When interstitial Ta in orthorhombic Sb2Se3 (space group Pnma) is calculated with HSE (remark: the guest may have taken a host atom's site; this charge state isn't settled), the distance from the Ta atom to its nearest neighbour, Se (charge +2) is 2.42 Å.